Simulation summary

## Si52N56H16 model of Si-rich a-SiN:H with 13% hydrogen content, reaction Si-H + HBr → Si-Br + H2 of one molecule with one Si-H bond, at one 1.48 Å bond picked for a low transition state, with the attacked Si bonded to 1 H and 3 N, and the leaving H to 1 Si
r2SCAN+rVV10 results
remark: not checked against measurements; the glass is a bond-switching model
energy of the unreacted molecule adjacent to the bond vs. the isolated molecule and guest-free glass: -0.42 eV

## VC in Fm-3m, B trapped at a vacancy of V, B next to 4 C, host C displaced off the lattice sites
r2SCAN results
remark: run without spin, though r2SCAN would give the crystal moments
minimum B-C distance: 1.64 Å
B–vacancy distance (vacancy on the nearest ideal V site): 0.73 Å
B displacement from the center of the nearest C vacancy: 2.5 Å